{"compound": "the aqueous cleavage of the Si-N bond of Si(NH2)2(OH)-NHSiH3 (a cluster model of silicon nitride) by H3PO4", "system": "3 further explicit waters, etchant at 1 mol/L, associative path", "method": "r²SCAN-D4/SMD//B3LYP-D4", "remark": "this method missed its lab check", "relative free energy ΔG of the adduct INT3 at 25 °C with the separated reactants as reference [kJ mol⁻¹]": -41.9, "Gibbs free energy of the fourth transition state (3 H transfers) relative to the separated reactants at 25 °C [kJ mol⁻¹]": -17.9, "Gibbs free energy change from the separated reactants to the fourth intermediate (an adduct) at 25 °C [kJ mol⁻¹]": -56.2, "Gibbs energy change from the separated reactants to the fifth transition state (Si–N bond rupture) at 25 °C [kJ mol⁻¹]": -28.0}
{"compound": "Al–As bond cleavage in Al(OH)2(H2O)-AsH2 (a cluster model of AlAs) by H3PO4 in aqueous solution", "system": "3 additional explicit waters, etchant concentration 1 mol/L, via initial coordination of the entering group to the metal", "method": "PBE0-D3(BJ)/SMD//B3LYP-D4", "remark": "this method missed its lab check; includes the metal's uptake of water; the metal may hold too few waters", "G(INT3) − G(separated reactants) at 25 °C with the bond intact and a new non-water group bound to the metal [kJ mol⁻¹]": -67.2, "ΔG of the product complex vs. separated reactants (25 °C) [kJ mol⁻¹]": -98.6}
{"compound": "the aqueous cleavage of the Si-O bond of Si(OSiH3)2F-OSiH3 (a cluster model of SiO2) by HF with H3O⁺", "system": "3 further explicit waters, etchant at 1 mol/L, its parts already together, associative path", "method": "LC-ωPBE-D3(BJ)/SMD//B3LYP-D4", "remark": "this method missed its lab check", "relative free energy ΔG of the adduct INT3 at 25 °C with the separated reactants as reference [kJ mol⁻¹]": 54.8}
{"compound": "the aqueous cleavage of the Si-O bond of SiF3-OGa(OH)2(H2O) (a cluster model of a silicate of Ga) by HF with H3O⁺", "system": "3 further explicit waters, etchant at 1 mol/L, its parts already together, associative path", "method": "PBE0-D3(BJ)/SMD//B3LYP-D4", "remark": "this method missed its lab check; includes the metal's uptake of water; the metal may hold too few waters; forms with a further bridge, which can be much lower, were left out", "relative free energy ΔG of the adduct INT3 at 25 °C with the separated reactants as reference [kJ mol⁻¹]": -47.8, "ΔG‡ of TS4 (Si–O bond scission) measured from the separated reactants at 25 °C [kJ mol⁻¹]": -7.4, "ΔG of the product complex vs. separated reactants (25 °C) [kJ mol⁻¹]": -29.0}
{"compound": "Si-Si scission by HF2⁻(aq) (Si model cluster: SiF3-SiH2OH)", "system": "3 added explicit waters, c(etchant) = 1 mol/L, along the associative path", "method": "ωB97M-V/SMD//B3LYP-D4", "remark": "this method missed its lab check", "Gibbs free energy of intermediate 3 (bond cleaved, new group on the central atom) relative to the separated reactants at 25 °C [kJ mol⁻¹]": 11.5, "ΔG(TS4) vs. separated reactants (Si-O formation, 25 °C) [kJ mol⁻¹]": 22.7, "ΔG(INT4) vs. separated reactants, bond cleaved and new group bound to the center, 25 °C [kJ mol⁻¹]": -2.6, "Gibbs energy at 25 °C of transition state 5 (3 hydrogen transfers) with respect to the infinitely separated reactants [kJ mol⁻¹]": 12.7, "ΔG of the product complex vs. separated reactants (25 °C) [kJ mol⁻¹]": -181.1}
{"compound": "Si–O bond cleavage in SiF3-OZr(OH)3 (zirconium silicate cluster model) by HF with H3O⁺ in aqueous solution", "system": "3 additional explicit water molecules, 1 M preassociated etchant, associative pathway", "method": "LC-ωPBE-D3(BJ)/SMD//B3LYP-D4", "remark": "this method missed its lab check; includes the metal's uptake of water; the metal may hold too few waters; forms with a further bridge, which can be much lower, were left out", "relative free energy ΔG of the adduct INT3 at 25 °C with the separated reactants as reference [kJ mol⁻¹]": -71.9, "relative Gibbs free energy of transition state 4 at 25 °C (Si–O bond cleavage and H transfer, separated reactants = 0) [kJ mol⁻¹]": -39.6, "ΔG of the product complex vs. separated reactants (25 °C) [kJ mol⁻¹]": -63.7}
{"compound": "the aqueous cleavage of the Si-N bond of Si(CH3)(NH2)2-NHSiH3 (a cluster model of SiCN) by HF2⁻ with NH4⁺", "system": "3 further explicit waters, etchant at 1 mol/L, its parts already together, associative path", "method": "ωB97M-V/C-PCM//B3LYP-D4", "remark": "this method missed its lab check", "relative free energy ΔG of the adduct INT3 at 25 °C with the separated reactants as reference [kJ mol⁻¹]": -27.5, "ΔG(isolated reactants → H-transfer TS4) at 25 °C [kJ mol⁻¹]": -1.4, "Gibbs free energy change from the separated reactants to the fourth intermediate (an adduct) at 25 °C [kJ mol⁻¹]": 0.8, "Gibbs energy change from the isolated reactants to the fifth transition state (H transfer) at 25 °C [kJ mol⁻¹]": 17.1, "ΔG of the fifth intermediate (adduct) vs. separated reactants at 25 °C [kJ mol⁻¹]": 8.7, "ΔG(isolated reactants → TS6) at 25 °C with the Si-N bond breaking in TS6 [kJ mol⁻¹]": 7.3}
{"compound": "Ga(OH)2(H2O)-AsH2 + HO2⁻ reaction in aqueous solution (Ga–As bond oxidation, GaAs cluster model)", "system": "with 3 extra water molecules treated explicitly, 1 mol L⁻¹ etchant, oxidation via a multistep mechanism", "method": "r²SCAN-D4/SMD//B3LYP-D4", "remark": "this method missed its lab check; includes the metal's uptake of water; the metal may hold too few waters", "Gibbs energy of the third intermediate relative to the separated reactants (with the bond whole and a new group other than water on the metal after the oxidant has split, 25 °C) [kJ/mol]": -277.5, "Gibbs energy of the fourth transition state relative to the separated reactants, Ga-As breaks and 2 H transfers, 25 °C [kJ mol⁻¹]": -272.9}
{"compound": "Sc-O bond breaking by aqueous H2O2 in the Sc(OH)2(H2O)-OSi(OH)3 cluster model of Sc silicate without splitting the etchant's O-O bond", "system": "3 additional explicit waters, etchant concentration 1 mol/L, via initial coordination of the entering group to the metal", "method": "LC-ωPBE-D3(BJ)/SMD//B3LYP-D4", "remark": "this method missed its lab check; includes the metal's uptake of water; the metal may hold too few waters; forms with a further bridge, which can be much lower, were left out", "G(INT3) − G(separated reactants) at 25 °C with the bond intact and a new non-water group bound to the metal [kJ mol⁻¹]": -16.1, "ΔG‡ of TS4 (Sc–O bond scission) measured from the separated reactants at 25 °C [kJ mol⁻¹]": -4.2, "ΔG of the product complex vs. separated reactants (25 °C) [kJ mol⁻¹]": -29.5}
{"compound": "Hf–O bond cleavage in Hf(OH)3-OHf(OH)3 (HfO2 cluster model) by HO2⁻ in aqueous solution with the anion's O–O bond left intact", "system": "3 additional explicit waters, etchant concentration 1 mol/L, via initial coordination of the entering group to the metal", "method": "r²SCAN-D4/SMD//B3LYP-D4", "remark": "this method missed its lab check; includes the metal's uptake of water; the metal may hold too few waters; forms with a further bridge, which can be much lower, were left out", "G(INT3) − G(separated reactants) at 25 °C with the bond intact and a new non-water group bound to the metal [kJ mol⁻¹]": -153.5, "ΔG‡ of TS4 (Hf–O bond scission) measured from the separated reactants at 25 °C [kJ mol⁻¹]": -112.8, "ΔG of the product complex vs. separated reactants (25 °C) [kJ mol⁻¹]": -125.6}
{"compound": "reaction of aqueous HF2⁻ with SiH2(NH2)-H (H-rich nitride or polysilazane cluster) that breaks the Si-H bond", "system": "3 added explicit waters, c(etchant) = 1 mol/L, along the associative path", "method": "ωB97M-V/C-PCM//B3LYP-D4", "remark": "this method missed its lab check", "Gibbs free energy of intermediate 3 (bond cleaved, new group on the central atom) relative to the separated reactants at 25 °C [kJ mol⁻¹]": 23.9, "ΔG(isolated reactants → H-transfer TS4) at 25 °C [kJ mol⁻¹]": 39.3, "ΔG of the product complex vs. separated reactants (25 °C) [kJ mol⁻¹]": -83.6}
{"compound": "the aqueous cleavage of the Si-N bond of SiF3-N(SiH3)2 (a cluster model of silicon nitride) by HF", "system": "1 further explicit water, etchant at 1 mol/L, associative path", "method": "ωB97M-V/C-PCM//B3LYP-D4", "remark": "this method missed its lab check", "relative free energy ΔG of the adduct INT3 at 25 °C with the separated reactants as reference [kJ mol⁻¹]": -7.9, "ΔG of the product complex vs. separated reactants (25 °C) [kJ mol⁻¹]": -29.8}
{"compound": "HF2⁻-induced splitting of WO2(OH)-OWO2OH (WO3 model cluster) at its W–O bond under aqueous conditions", "system": "4 additional explicit waters, etchant concentration 1 mol/L, via initial coordination of the entering group to the metal", "method": "ωB97M-V/SMD//B3LYP-D4", "remark": "this method missed its lab check; includes the metal's uptake of water; the metal may hold too few waters; forms with a further bridge, which can be much lower, were left out", "G(INT3) − G(separated reactants) at 25 °C with the bond intact and a new non-water group bound to the metal [kJ mol⁻¹]": -91.4, "ΔG‡ of TS4 (W–O bond scission) measured from the separated reactants at 25 °C [kJ mol⁻¹]": -63.4, "ΔG of the product complex vs. separated reactants (25 °C) [kJ mol⁻¹]": -80.1}
{"compound": "Si–N bond cleavage in the silicon oxynitride cluster model Si(OSiH3)(NH2)2-NHSiH3 by H2F3⁻ in aqueous solution", "system": "3 added explicit waters, c(etchant) = 1 mol/L, along the associative path", "method": "ωB97M-V/SMD//B3LYP-D4", "remark": "this method missed its lab check", "relative free energy ΔG of the adduct INT3 at 25 °C with the separated reactants as reference [kJ mol⁻¹]": -86.9, "Gibbs free energy change from the separated reactants to the fourth intermediate (an adduct) at 25 °C [kJ mol⁻¹]": -40.2, "Gibbs energy change from the isolated reactants to the fifth transition state (H transfer) at 25 °C [kJ mol⁻¹]": -37.6, "ΔG of the fifth intermediate (adduct) vs. separated reactants at 25 °C [kJ mol⁻¹]": -43.2, "ΔG(isolated reactants → TS6) at 25 °C with the Si-N bond breaking in TS6 [kJ mol⁻¹]": -29.3, "ΔG of the product complex vs. separated reactants (25 °C) [kJ mol⁻¹]": -104.0}
{"compound": "H2F3⁻-induced splitting of Si(OSiH3)F2-OSiH3 (SiO2 model cluster) at its Si–O bond under aqueous conditions", "system": "3 added explicit waters, c(etchant) = 1 mol/L, along the associative path", "method": "PBE0-D3(BJ)/SMD//B3LYP-D4", "remark": "this method missed its lab check", "relative free energy ΔG of the adduct INT3 at 25 °C with the separated reactants as reference [kJ mol⁻¹]": 11.9}
{"compound": "nucleophilic cleavage by F⁻ of the Si–N bond in the Si(NH2)2(OH)-NH2 cluster model of Si3N4 in aqueous media", "system": "3 added explicit waters, c(etchant) = 1 mol/L, along the associative path", "method": "LC-ωPBE-D3(BJ)/SMD//B3LYP-D4", "remark": "this method missed its lab check", "relative free energy ΔG of the adduct INT3 at 25 °C with the separated reactants as reference [kJ mol⁻¹]": 39.5}